Calculated properties

r2SCAN run on Sc4Pd3Sn (space group R-3m) finished: shear modulus = 31.3 GPa, Young's modulus = 85.6 GPa, Poisson ratio = 0.37, density = 6.75 g/cm³, hydrostatic bulk modulus = 108 GPa, universal anisotropy index = 0.42